Relaxed structures from a DFT study of Al on Zr's site next to C on O's site in HfZrO4 (Pc); polar orthorhombic phase, Hf and Zr in alternate (001) planes, at a 3-fold site of O

They can include metastable forms, forms that only their symmetry keeps from distorting, and reference structures, such as a clean host or a free molecule. Many lattices were held, and may come from another functional. Learned potentials proposed many of the starting structures, and made any amorphous part.

A supercell with the defect (1 Al, 1 C, 16 Hf, 63 O and 15 Zr atoms, charge +3), relaxed in r2SCAN:
96
Lattice="10.5309 0 -0.0159 -0.0154 5.0511 10.1562 5.2654 -10.1022 -0.008" pbc="T T T"
Hf 8.059 -6.186 0.02
Hf 10.713 -3.88 -0.016
O 4.034 -4.783 1.235
O 6.694 -0.137 1.238
O 4.016 0.265 1.211
O 11.901 -5.346 1.252
O 6.629 -4.901 1.289
O 9.347 -4.859 1.279
O 1.443 -0.212 1.274
O 9.345 0.192 1.262
O 5.956 -7.866 1.75
O 13.831 -7.164 1.774
O 11.271 -2.902 1.794
O 8.5 -2.166 1.802
O 8.514 -7.133 1.861
O 11.1 -8.123 1.952
O 3.473 -2.265 2.019
Zr 10.355 -6.298 2.547
Zr 5.096 -6.196 2.525
Zr 10.363 -1.204 2.515
Al 5.296 -0.181 2.452
Zr 2.435 1.21 2.529
Zr 12.886 -4.041 2.578
Zr 7.904 -3.894 2.645
Zr 7.84 1.223 2.563
C 4.455 -1.928 2.787
O 6.529 -5.283 3.813
O 11.746 -5.264 3.83
O 3.861 -4.906 3.821
O 9.162 -4.909 3.843
O 1.211 -0.188 3.8
O 6.499 -0.104 3.794
O 3.924 0.245 3.762
O 9.136 0.161 3.815
O 4.421 -2.384 4.012
O 15.075 -7.267 4.295
O 7.08 -2.846 4.286
O 12.393 -2.841 4.342
O 9.727 -2.261 4.284
O 12.47 -7.9 4.391
O 9.823 -7.232 4.412
O 1.918 2.145 4.399
Hf 8.033 -1.175 5.039
Hf 8.084 -6.277 5.104
Hf 13.355 -6.246 5.102
Hf 5.48 -3.989 5.09
Hf 10.705 -3.864 5.109
Hf 2.737 -1.111 5.057
Hf 5.46 1.197 5.119
Hf 10.681 1.171 5.068
O 6.681 -5.247 6.329
O 11.965 -5.235 6.336
O 9.316 -4.869 6.34
O 14.605 -4.892 6.337
O 6.676 -0.199 6.329
O 11.932 -0.211 6.31
O 4.027 0.165 6.292
O 9.298 0.184 6.331
O 3.365 -2.217 6.729
O 5.966 -2.883 6.805
O 8.589 -2.174 6.838
O 11.215 -2.881 6.911
O 0.673 2.152 6.903
O 3.316 2.892 6.938
O 8.589 2.875 6.908
O 5.933 2.134 6.958
Zr 15.633 -6.252 7.637
Zr 10.386 -6.224 7.612
Zr 13.025 -3.866 7.589
Zr 7.745 -3.847 7.594
Zr 5.098 -1.214 7.554
Zr 10.342 -1.174 7.613
Zr 2.441 1.199 7.609
Zr 7.746 1.174 7.617
O 3.864 0.18 8.834
O 6.516 -5.235 8.891
O 11.762 -5.227 8.868
O 14.389 -4.856 8.883
O 9.138 -4.843 8.861
O 6.485 -0.237 8.876
O 11.754 -0.169 8.873
O 9.103 0.201 8.908
O 7.167 -2.841 9.426
O 12.409 -2.831 9.424
O 4.501 -2.204 9.376
O 9.764 -2.149 9.469
O 1.927 2.2 9.482
O 7.111 2.197 9.474
O 4.533 2.888 9.516
O 9.79 2.862 9.461
Hf 5.369 1.107 9.978
Hf 5.432 -3.868 10.128
Hf 10.692 -3.855 10.061
Hf 13.324 -1.163 10.102
Hf 2.809 3.946 10.108
Hf 8.041 3.885 10.141

A supercell with the defect (1 Al, 1 C, 16 Hf, 63 O and 15 Zr atoms, charge +3), relaxed in HSE06:
96
Lattice="10.5309 0 -0.0159 -0.0154 5.0511 10.1562 5.2654 -10.1022 -0.008" pbc="T T T"
Hf 8.06 -6.192 0.025
Hf 10.712 -3.873 -0.004
Hf 8.058 -1.172 -0.009
O 4.046 -4.804 1.24
O 6.701 -0.134 1.248
O 4.024 0.264 1.216
O 11.915 -5.332 1.264
O 6.641 -4.887 1.288
O 9.357 -4.87 1.287
O 1.454 -0.196 1.279
O 9.353 0.18 1.267
O 5.971 -7.849 1.737
O 13.848 -7.188 1.756
O 8.531 -7.148 1.845
O 11.282 -2.886 1.785
O 8.51 -2.185 1.789
O 11.122 -8.094 1.922
O 3.492 -2.287 2.011
Zr 5.09 -6.203 2.536
Zr 10.36 -1.205 2.525
Al 5.291 -0.199 2.457
Zr 2.438 1.215 2.539
Zr 10.356 -6.297 2.556
Zr 12.881 -4.035 2.596
Zr 7.832 1.224 2.568
Zr 7.908 -3.899 2.654
C 4.449 -1.939 2.79
O 6.517 -5.274 3.813
O 11.729 -5.247 3.834
O 3.844 -4.925 3.822
O 9.15 -4.921 3.849
O 1.197 -0.177 3.806
O 6.487 -0.086 3.797
O 9.12 0.149 3.816
O 3.905 0.237 3.769
O 4.417 -2.403 4.002
O 15.065 -7.28 4.281
O 7.079 -2.84 4.271
O 12.386 -2.828 4.332
O 9.721 -2.271 4.269
O 12.458 -7.882 4.366
O 9.812 -7.244 4.392
O 1.908 2.159 4.383
Hf 8.034 -1.182 5.048
Hf 8.086 -6.284 5.113
Hf 13.353 -6.252 5.113
Hf 5.487 -3.988 5.098
Hf 10.704 -3.856 5.122
Hf 2.73 -1.107 5.072
Hf 5.458 1.204 5.125
Hf 10.68 1.177 5.075
O 6.696 -5.23 6.333
O 11.98 -5.219 6.345
O 14.62 -4.901 6.342
O 6.688 -0.185 6.332
O 11.944 -0.192 6.32
O 4.039 0.155 6.3
O 9.311 0.175 6.339
O 9.332 -4.881 6.35
O 3.374 -2.226 6.721
O 5.981 -2.865 6.79
O 8.605 -2.187 6.825
O 11.229 -2.86 6.9
O 0.689 2.173 6.89
O 5.952 2.157 6.939
O 3.332 2.877 6.925
O 8.604 2.859 6.895
Zr 15.632 -6.252 7.643
Zr 10.387 -6.224 7.626
Zr 13.026 -3.86 7.598
Zr 7.744 -3.838 7.601
Zr 5.093 -1.216 7.556
Zr 10.343 -1.171 7.622
Zr 2.439 1.21 7.623
Zr 7.743 1.177 7.625
O 3.854 0.173 8.839
O 6.505 -5.223 8.893
O 11.751 -5.213 8.873
O 9.125 -4.85 8.864
O 14.378 -4.867 8.883
O 6.47 -0.227 8.873
O 11.742 -0.155 8.879
O 9.09 0.191 8.911
O 7.157 -2.83 9.407
O 12.401 -2.82 9.408
O 4.492 -2.215 9.356
O 9.754 -2.158 9.449
O 9.781 2.851 9.444
O 1.916 2.216 9.466
O 7.099 2.207 9.459
O 4.521 2.878 9.502
Hf 5.365 1.102 9.982
Hf 5.429 -3.86 10.137
Hf 10.692 -3.846 10.071
Hf 13.324 -1.168 10.113
Hf 2.803 3.952 10.108

A supercell with the defect (1 Al, 1 C, 16 Hf, 63 O and 15 Zr atoms, charge +3), relaxed in PBEsol:
96
Lattice="10.5309 0 -0.0159 -0.0154 5.0511 10.1562 5.2654 -10.1022 -0.008" pbc="T T T"
Hf 8.059 -6.189 0.02
O 4.032 -4.787 1.239
O 6.709 -0.129 1.24
O 4.003 0.273 1.209
O 11.898 -5.352 1.259
O 6.627 -4.9 1.293
O 9.348 -4.862 1.285
O 1.439 -0.213 1.28
O 9.349 0.19 1.269
O 5.961 -7.86 1.744
O 13.835 -7.17 1.769
O 11.277 -2.901 1.791
O 8.507 -2.172 1.798
O 8.519 -7.137 1.859
O 11.096 -8.132 1.959
O 3.476 -2.273 2.012
Zr 10.352 -6.299 2.547
Zr 5.092 -6.193 2.522
Zr 10.361 -1.205 2.514
Al 5.295 -0.169 2.454
Zr 2.428 1.208 2.527
Zr 12.881 -4.047 2.578
Zr 7.904 -3.899 2.644
Zr 7.843 1.223 2.566
C 4.448 -1.918 2.791
O 6.529 -5.285 3.814
O 11.743 -5.265 3.835
O 3.86 -4.905 3.821
O 9.163 -4.912 3.845
O 1.206 -0.187 3.803
O 6.505 -0.104 3.807
O 9.136 0.16 3.819
O 3.912 0.25 3.775
O 4.421 -2.385 4.016
O 15.075 -7.265 4.285
O 7.084 -2.85 4.279
O 12.393 -2.84 4.335
O 9.727 -2.259 4.279
O 12.471 -7.898 4.384
O 9.824 -7.23 4.408
O 1.916 2.145 4.392
Hf 8.035 -1.175 5.04
Hf 8.085 -6.279 5.102
Hf 13.357 -6.244 5.101
Hf 5.483 -3.989 5.087
Hf 10.707 -3.861 5.107
Hf 2.737 -1.108 5.061
Hf 5.463 1.2 5.123
Hf 10.681 1.172 5.066
O 6.68 -5.247 6.336
O 11.965 -5.233 6.344
O 9.315 -4.869 6.346
O 14.605 -4.89 6.344
O 6.678 -0.197 6.34
O 11.931 -0.207 6.318
O 4.028 0.164 6.303
O 9.298 0.184 6.338
O 3.368 -2.22 6.729
O 5.973 -2.879 6.8
O 8.595 -2.178 6.837
O 11.22 -2.876 6.908
O 0.678 2.158 6.898
O 3.321 2.888 6.933
O 8.595 2.871 6.902
O 5.94 2.139 6.956
Zr 15.631 -6.251 7.633
Zr 10.383 -6.222 7.611
Zr 13.022 -3.867 7.589
Zr 7.743 -3.849 7.591
Zr 5.097 -1.214 7.552
Zr 10.337 -1.173 7.613
Zr 2.437 1.199 7.61
Zr 7.744 1.174 7.618
O 3.862 0.18 8.835
O 6.515 -5.236 8.892
O 11.76 -5.229 8.87
O 14.388 -4.855 8.885
O 9.138 -4.843 8.859
O 6.484 -0.24 8.877
O 11.753 -0.17 8.875
O 9.101 0.2 8.912
O 7.169 -2.845 9.418
O 12.409 -2.832 9.416
O 4.503 -2.203 9.37
O 9.764 -2.148 9.463
O 1.927 2.197 9.475
O 7.112 2.194 9.467
O 4.532 2.889 9.506
O 9.792 2.862 9.452
Hf 5.369 1.105 9.975
Hf 5.433 -3.869 10.126
Hf 10.693 -3.855 10.059
Hf 13.326 -1.163 10.099
Hf 10.699 1.171 10.139
Hf 2.808 3.948 10.105
Hf 8.046 3.884 10.138

A supercell with the defect (1 Al, 1 C, 16 Hf, 63 O and 15 Zr atoms, charge +3), relaxed in RPBE:
96
Lattice="10.5309 0 -0.0159 -0.0154 5.0511 10.1562 5.2654 -10.1022 -0.008" pbc="T T T"
Hf 8.057 -6.185 0.018
O 11.884 -5.362 1.247
O 4.022 -4.772 1.232
O 6.689 -0.146 1.229
O 3.994 0.278 1.206
O 6.61 -4.904 1.296
O 9.335 -4.846 1.276
O 1.43 -0.229 1.272
O 9.333 0.202 1.259
O 5.947 -7.877 1.768
O 13.819 -7.153 1.798
O 11.266 -2.911 1.81
O 8.483 -2.152 1.823
O 8.497 -7.119 1.887
O 11.086 -8.139 1.977
O 3.48 -2.271 2.012
Al 5.293 -0.172 2.446
Zr 10.35 -6.295 2.539
Zr 5.096 -6.192 2.515
Zr 10.358 -1.204 2.502
Zr 2.431 1.204 2.521
Zr 12.885 -4.051 2.563
Zr 7.894 -3.893 2.634
Zr 7.838 1.218 2.551
C 4.467 -1.921 2.779
O 6.538 -5.298 3.807
O 11.756 -5.285 3.821
O 3.87 -4.891 3.811
O 9.172 -4.893 3.832
O 1.217 -0.203 3.789
O 6.509 -0.129 3.794
O 9.146 0.176 3.805
O 3.926 0.257 3.763
O 4.443 -2.369 4.017
O 15.099 -7.242 4.314
O 7.091 -2.86 4.291
O 12.413 -2.862 4.35
O 9.747 -2.236 4.3
O 9.845 -7.209 4.431
O 1.938 2.12 4.417
O 7.228 2.174 4.418
Hf 8.033 -1.172 5.03
Hf 2.738 -1.115 5.05
Hf 8.082 -6.277 5.094
Hf 13.356 -6.247 5.093
Hf 5.478 -3.993 5.083
Hf 10.707 -3.864 5.099
Hf 5.462 1.195 5.115
Hf 10.681 1.168 5.06
O 6.664 -5.265 6.33
O 11.948 -5.249 6.332
O 9.297 -4.856 6.334
O 14.589 -4.882 6.336
O 6.662 -0.214 6.333
O 11.917 -0.228 6.308
O 4.013 0.173 6.294
O 9.283 0.193 6.328
O 3.358 -2.211 6.746
O 5.956 -2.893 6.819
O 11.205 -2.893 6.93
O 8.579 -2.166 6.856
O 11.189 2.136 6.91
O 8.574 2.885 6.931
O 5.917 2.118 6.984
O 3.302 2.904 6.957
Zr 15.629 -6.251 7.628
Zr 10.381 -6.22 7.599
Zr 7.74 -3.851 7.584
Zr 13.022 -3.873 7.578
Zr 5.095 -1.211 7.552
Zr 10.337 -1.172 7.606
Zr 2.44 1.192 7.596
Zr 7.741 1.168 7.612
O 9.148 -4.831 8.849
O 3.868 0.19 8.824
O 6.523 -5.251 8.881
O 11.771 -5.243 8.856
O 14.398 -4.841 8.874
O 6.492 -0.252 8.876
O 11.764 -0.187 8.862
O 9.111 0.213 8.9
O 7.187 -2.861 9.44
O 12.429 -2.853 9.435
O 4.521 -2.185 9.395
O 9.782 -2.128 9.489
O 1.951 2.173 9.499
O 7.134 2.174 9.49
O 4.559 2.913 9.528
O 9.812 2.883 9.479
Hf 5.369 1.116 9.974
Hf 5.435 -3.873 10.121
Hf 10.693 -3.857 10.05
Hf 13.325 -1.163 10.094
Hf 10.701 1.169 10.129
Hf 2.81 3.942 10.099
Hf 8.041 3.885 10.13
